Calculated properties

Compound & Space group & System & Method & Remark & Result \\
\hline
decomposition of adsorbed CH3NCCH2 to adsorbed CH3N and adsorbed CH2C on Al/Sc-terminated Al3Sc(111) & - & - & RPBE//rev-vdW-DF2 & not checked against measurements & ΔE_rxn (species adsorbed separately) -0.49 eV \\
B/P co-doped amorphous silica (3 B and 2 P per 14 Si, Si28B6P4O75 supercell) & - & reaction P=O + H2O → P(OH)-OH of one molecule with one P=O bond, at one 1.45 Å bond picked as typical, with the attacked P bonded to O at 1.45, O at 1.57, O at 1.57 and O at 1.58 Å, and the double bond's O to P at 1.45 Å, the 1st of 2 such & rev-vdW-DF2 on r2SCAN+rVV10 geometries & not checked against measurements; the glass is a bond-switching model; other bonds change too & energy of the pre-reaction complex relative to the gas-phase molecule and the bare glass -0.49 eV \\
amorphous InGaO_x (In/Ga = 3/1) & - & O atom (bonded to 3 In at 2.06 to 2.14 Å), pristine structure from quench run 3 & r2SCAN with semicore states & such values missed their lab check; a learned potential made the glass & C_Q (e²qQ/h) of ¹⁷O 3.72 MHz \\
a-In–Ga–Zn–O with cation ratio In:Ga:Zn = 2:1:1 & - & In atom (with a share of the trapped electrons; neighbours O at 2.08, 2.11, 2.21 and 2.27 Å; nearest metal In at 3.03 Å; 2.26 Å from the defect) at an O vacancy holding one H (charge -1; as H on metal; the missing O was bonded to 2 In and 1 Ga; nearest metals In at 1.9 Å, Ga at 2.1 Å, In at 2.3 Å, Zn at 2.7 Å and Zn at 3.2 Å) & HSE06 on r2SCAN geometries & such values missed their lab check, which had only other elements; a learned potential made the glass; it may ionize in a larger cell; metals trap two of the electrons, and in HSE06 such forms are almost never as stable as charge +1 & QCC C_Q for In-115 215 MHz; asymmetry parameter η of the electric field gradient tensor 0.13 \\
amorphous SiO2 film surface with an areal OH density of 4.1/nm² & - & reaction [CHO2]* + HfCl4 → Cl* + [CHO2]HfCl3 at a full inhibitor layer of HCOOH (bound by HCOOH + OH* → CHO2* + H2O; 4.1 per nm²), in-plane cell area 1.45 nm², pressure of the gas 10 Pa & transition-state theory on r2SCAN+rVV10 & not checked against measurements; from a constrained structure, not a true saddle; one patch of a glass that a learned potential made; the slab has a lower form; with estimated vibrations & Arrhenius activation energy for reaction from the adsorbed state (250 °C) 1.35 eV; log10(A / s⁻¹) for the reaction from the adsorbed state at 250 °C 13.1; log10 k_fwd (k_fwd in s⁻¹, adsorbed reactant) at 250 °C 0.1; log10 of the reverse rate constant in s⁻¹ at 250 °C 4.8; log10 γ (γ = reaction probability per collision) at 250 °C -5.4 \\
the gas-phase ion-pair formation e⁻ + BHI2 → BI2⁺ + H⁻ + e⁻ & - & - & PBE0-D3(BJ)//ωB97X-D3(BJ) & not checked against measurements & thermochemical reaction threshold ΔE(0 K) 10.44 eV \\
gas-phase reaction In(iPr)Cl2 → InHCl2 + propene & - & - & PBE0-D3(BJ) & - & absolute value of the TS imaginary frequency 1033 cm⁻¹; breaking C-H bond length in the transition state 1.670 Å; breaking In-C bond length in the transition state 2.286 Å; transition-state In-H bond length (bond being formed) 1.865 Å \\
am-Al2O3 with a surface OH concentration of 7.2 per nm² & - & surface O atom (bonded to H and 2 Al, and to Hf of the adsorbate; donating an H bond to O; 1.3 Å below the adsorbate-free surface's top heavy atom) beside intact adsorbed HfBr4, adsorbed at an areal density of 0.90/nm² & r2SCAN on r2SCAN+rVV10 geometries & one small patch, and a learned potential made the glass; the surface is metastable, as it has a lower form; a bond of the surface opens & Bader charge on O in the ground state -1.55 e; O Bader charge (core-hole state, incl. hole charge) -0.95 e \\
B diffusion in bulk fcc Rh & - & - & RPBE & the same calculation in r2SCAN missed its lab check & Arrhenius activation energy for diffusion, including any point-defect formation term 2.04 eV \\
diamond cubic Si & Fd-3m & interstitial Fe next to interstitial H, net spin 3 μB at charge +2 and 2 μB at charge +1, in a metastable form at charge +2 & HISS & a real capture probably passes through an excited state; from an extrapolated curve; such barriers missed their lab check, and real ones can be far lower & height of the crossing point above the initial-state minimum in the configuration coordinate diagram, hole capture at q = +1 0.01 eV \\
Hf0.5Zr0.5O2 (Pca2₁) & - & coherently strained (101) film, -1% biaxial, disorder represented by one Hf16Zr16O64 quasirandom cell, single ferroelectric domain, 1-axis long, 3-axis parallel to the fluorite-referenced polarization & r2SCAN+rVV10 & - & clamped-ion contribution to the piezoelectric constant e33 0.65 C/m²; ion-relaxation contribution to e33 -2.29 C/m²; clamped-ion elastic constant C33 445 GPa \\
amorphous HfO2 with 6.7 OH per nm² & - & reaction O-H* + Hf(NMe2)4 → O-Hf(NMe2)3* + HNMe2 (Hf(NMe2)4 = tetrakis(dimethylamido)hafnium) at a full inhibitor layer of bis(dimethylamino)dimethylsilane (bound by SiMe2(NMe2)2 + H* → SiC4H12N* + C2H7N; 1.7 per nm²), less one molecule per cell,, 1.19 nm² cell, gas at 10 Pa & transition-state theory on HSE06-D3(BJ)//r2SCAN+rVV10 & not checked against measurements; one patch of a glass that a learned potential made; other bonds change too; with estimated vibrations & log10 of the net turnover frequency in s⁻¹ at 150 °C, neglecting competing reactions 4.1; log10 of the net turnover frequency in s⁻¹ at 250 °C, neglecting competing reactions 4.1; log10 of the net turnover frequency in s⁻¹ at 350 °C, neglecting competing reactions 4.0 \\
amorphous SiOCN containing 11 atomic percent hydrogen (modeled as Si40O40N18C10H14) & - & reaction Si-O + H2 → Si-H + H-O of one molecule with one Si-O bond, at one 1.68 Å bond picked for a low transition state, with the attacked Si bonded to 2 O, 1 N and 1 C, and the leaving O to 2 Si at an angle of 153° to the bond, in the product & r2SCAN+rVV10 & the glass is a bond-switching model & distance between the attacked Si and the leaving O 2.88 Å; interatomic distance from the attacked Si center to the attacking H of the reacting molecule 1.47 Å; distance d(H–H) between the molecule's attacking atom and the atom being transferred 2.52 Å; distance d(O–H) between the leaving and transferred atoms 0.97 Å \\
InGaZnO4 (amorphous) & - & O atom (bonded to 2 In and 1 Ga; 2.21 Å from the defect) at an O vacancy holding two H (charge 0; as two H on metals; the missing O was bonded to 3 In and 1 Zn; nearest metals In at 1.8 Å, Zn at 2.0 Å, In at 2.2 Å, In at 2.6 Å and Ga at 3.5 Å) & LAK on r2SCAN geometries & such values missed their lab check; a learned potential made the glass; includes a lasting rearrangement of the glass & C_Q (e²qQ/h) of ¹⁷O 6.06 MHz \\
gas-phase reaction HfCp2Cl2 + Si(NH2)4 → Hf(NHSi(NH2)3)CpCl2 + CpH & - & second reactant: a molecular model of an amino group; surface modeled: silicon nitride & transition-state theory with Eckart tunneling on r2SCAN-D4//ωB97X-D3(BJ) & not checked against measurements; another of the model's groups binds in the highest saddle, which may lie too low & log₁₀ of the second-order rate constant (cm³ molecule⁻¹ s⁻¹) in the infinite-pressure limit at 100 °C -23.9; log₁₀ of the second-order rate constant (cm³ molecule⁻¹ s⁻¹) in the infinite-pressure limit at 200 °C -22.4; log₁₀ of the second-order rate constant (cm³ molecule⁻¹ s⁻¹) in the infinite-pressure limit at 300 °C -21.3; log₁₀ of the second-order rate constant (cm³ molecule⁻¹ s⁻¹) in the infinite-pressure limit at 400 °C -20.6 \\
Pca21-phase HfO2 doped with 12.5% Al and 6.25% Ce (cation-site basis) and containing 3.12% compensating O vacancies (O-site basis) & - & zero stress, one Hf26Al4Ce2O62 special quasirandom structure (SQS) & HSE & the polar phase is strongly distorted & orientationally averaged static dielectric constant, clamped cell 25.8; long-axis (a) static dielectric constant, strain-clamped 20.6; ε_22^S (static) 25.3; polar-axis (c) static dielectric constant, strain-clamped 31.7 \\
Al-substituted polar orthorhombic HfO2 with Al on 6.25% of cation sites and 1.56% of the O sites vacant to compensate it & - & ε_xx = ε_yy = +3% referred to the polar phase's (001) plane, this phase's own lowest-energy orientation, one SQS realization, Hf30Al2O63 & GGA-PBEsol & not checked against measurements & smallest pseudocubic lattice constant 4.915 Å; intermediate pseudocubic lattice constant 5.148 Å; long-axis lattice parameter of the pseudocubic cell 5.375 Å \\
Al & Fm-3m & A step (close-packed, with a square microfacet) on the (111) surface, unreconstructed, one layer high, from the vicinal (112) surface with terraces 6.6 Å wide & r2SCAN+rVV10 on rescaled PBEsol geometries & this method missed its lab check; not converged with the slab's thickness or the k-mesh & ledge formation energy per edge repeat unit 285 meV; step energy per unit length 101.3 meV/Å \\
clean Ru(0001) & - & reaction SiH3(NiPr2) → SiH2(NiPr2)* + H* (SiH3(NiPr2) = (diisopropylamino)silane) at a full inhibitor layer of (dimethylamino)trimethylsilane (bound by SiMe3(NMe2) → SiC5H14N* + ½ H2; 1.9 per nm²), lateral cell area: 1.57 nm² & rev-vdW-DF2//r2SCAN+rVV10 & not checked against measurements; other bonds change too; the inhibitors move aside, over an unknown barrier & TS energy relative to separated reactants -2.08 eV; reaction energy before product desorption, relative to the separated reactants -2.27 eV \\
Sb adatom on freestanding monolayer 1T-ZrSe2 & - & - & r2SCAN+rVV10 + spin-orbit coupling & such values missed their lab check & ε(+1/+2) − E_v -0.11 eV; E_c − ε(+1/+2) 0.80 eV; (+2/+1) charge transition level relative to the vacuum level -5.94 eV; ε(0/+1) − E_v 0.51 eV; E_c − ε(0/+1) 0.17 eV; (+1/0) charge transition level relative to the vacuum level -5.32 eV \\
amorphous In-Ga-Zn oxide (In:Ga:Zn = 2:3:1) & - & Zn atom (bonded to 4 O; 3.99 Å from the defect) at interstitial H (charge +1; as a hydroxyl; nearest metals In at 2.7 Å, In at 2.8 Å, In at 2.9 Å, In at 2.9 Å and In at 3.0 Å) & LAK on r2SCAN geometries & such values missed their lab check; a learned potential made the glass & ⁶⁷Zn quadrupolar coupling constant C_Q 29.7 MHz \\
interstitial O at the Σ5 (210)[001] symmetric tilt grain boundary in fcc Cu & - & one O atom per 0.14 nm² of boundary, pulled along its normal at 0 K with the lateral lattice held, 30-site bicrystal 3.6 Å across at its narrowest with boundaries 12 Å apart, strain counted from the clean bicrystal's length & r²SCAN & not fully relaxed & largest void radius at 15% strain (measured to the nearest nucleus) 2.3 Å; largest lateral slip between neighbouring atoms (at 15% strain) 2.6 Å \\
AlN(0001) with 0.75 ML NH2 + 0.25 ML NH3 on the surface Al atoms & - & reaction N-H* + Ru(acac)3 → N-Ru(acac)2* + Hacac (Ru(acac)3 = tris(acetylacetonato)ruthenium), in-plane cell area 1.00 nm², pressure of the gas 10 Pa & transition-state theory on rev-vdW-DF2//r2SCAN+rVV10 & this method missed its lab check on sticking probabilities; a higher saddle may lie on the way; crowded by its periodic images; the polar slab has an unscreened field & Arrhenius activation energy for reaction from the adsorbed state (250 °C) 1.24 eV; log10 k_fwd (k_fwd in s⁻¹, adsorbed reactant) at 250 °C -0.1; log10 of the reverse rate constant in s⁻¹ at 250 °C 10.7; log10 γ (γ = reaction probability per collision) at 250 °C -14.2 \\
MoO2Br2* → MoOBr2* + O* on Mo(110) precovered with 10.7 O/nm² & - & simulation cell of 1.12 nm² in the surface plane & harmonic transition-state theory on rev-vdW-DF2 & this method missed its lab check on clean surfaces' barriers; the layer rearranges into a higher form than its reference, and a lower one may exist; it may split as it lands; the layer has a lower arrangement that the search missed; the saddle has no imaginary mode on a rigid slab; an earlier saddle may be higher; may be too fast, as any rise to the separated fragments isn't counted & base-10 logarithm of the forward reaction rate constant in s⁻¹ at 200 °C 5.7; base-10 logarithm of the forward reaction rate constant in s⁻¹ at 300 °C 6.9; base-10 logarithm of the forward reaction rate constant in s⁻¹ at 400 °C 7.7 \\
gaseous (2,4-dimethylpentadienyl)(ethylcyclopentadienyl)ruthenium (Ru(EtCp)(dmpd)) & - & C atom (bonded to H, 2 C and Ru; C-C 1.43 Å, C-Ru 2.22 Å; one of 2 alike), isolated gas-phase molecule & r2SCAN+rVV10 & - & d(C–H) 1.08 Å \\
surface scission of the Al–CH3CH(CH2)CH3 bond, Al(CH3CH(CH2)CH3)* → Al* + CH3CH(CH2)CH3*, on IrAl(110) with mixed Al/Ir termination & - & - & rev-vdW-DF2 & this method puts whole depositions too far uphill & ΔE_rxn (species adsorbed separately) 0.69 eV \\
amorphous Ga-Zn oxide (Ga:Zn = 1:5) & - & O atom (bonded to 4 Zn; 2.42 Å from the defect) at an O vacancy (charge +2; the missing O was bonded to 4 Zn; nearest metals Zn at 1.9 Å, Zn at 2.4 Å, Zn at 2.7 Å, Zn at 2.8 Å and Ga at 3.1 Å) & LAK on r2SCAN geometries & such values missed their lab check; a learned potential made the glass; includes a lasting rearrangement of the glass & C_Q (e²qQ/h) of ¹⁷O -1.67 MHz \\
clean W(110) & - & reaction HfCp(NMe2)3 → C11H22HfN3* + H* (by C-H scission; HfCp(NMe2)3 = (cyclopentadienyl)tris(dimethylamido)hafnium) at a full inhibitor layer of 1-hexyne (bound by BuCCH → C6H9* + ½ H2; 5.4 per nm²), in-plane cell area 1.48 nm², pressure of the gas 10 Pa & transition-state theory on rev-vdW-DF2//r2SCAN+rVV10 & not checked against measurements; from a constrained structure, not a true saddle; the final products' energy is unknown; with estimated vibrations & log10 of the net turnover frequency in s⁻¹ at 150 °C, neglecting competing reactions -65.0; log10 of the net turnover frequency in s⁻¹ at 250 °C, neglecting competing reactions -53.9; log10 of the net turnover frequency in s⁻¹ at 350 °C, neglecting competing reactions -46.4 \\
bare NiAl(110) & - & - & RPBE & - & work function Φ 4.61 eV \\
SiF2 adsorbed on hydroxylated anatase TiO2(001), with 4.7 terminal OH per nm² & - & coverage 0.78 per nm², intact & r2SCAN+rVV10 & the gap nearly closes, so it's sensitive to the cell and method; the real surface's reconstruction is left out; a bond of the surface opens & total Bader charge summed over the adsorbate atoms, net of nuclear charge 1.63 e; vacuum level shift upon adsorption -0.41 eV \\
added chlorine atom in amorphous Ta4N5 & - & in one cell, at the highest saddle of the easiest endless path, with nearby atoms Ta 2.47, N 2.53, N 2.55, Ta 2.55, N 2.58, Ta 2.60, Ta 2.78, N 2.81, Ta 2.81, Ta 2.96 Å away, without zero-point energy & RPBE on rescaled r2SCAN geometries & not checked against measurements; an unconverged hop may be higher; for H in metallic glasses such barriers are mostly above the measured ones; a learned potential made the glass & energy barrier to permeation per permeating atom measured from gas-phase Cl2 3.23 eV \\
the reaction TiCpCl3(g) + 4 SiH2I2(g) → TiSi2(s) + CpH(g) + 3/2 SiCl2(g) + 1/2 SiI2(g) + 7 HI(g) & - & - & ωB97M-V with measured sublimation enthalpies and rev-vdW-DF2's formation energy of the solid & this method missed its lab check & 298 K reaction enthalpy 6.88 eV \\